- a 3-atom Mo cluster on α-cristobalite SiO2(101) with 4.9 Cl per nm², lowest heaped or upright form: r²SCAN+rVV10 shortest Mo-Mo distance within the cluster 2.11 Å, shortest distance to a surface Cl atom 2.78 Å, net Bader charge on the cluster 0.13 e, net Hirshfeld spin moment on the cluster 1.9 μB, adhesion energy against the free cluster frozen in this shape (positive if bound) 0.86 eV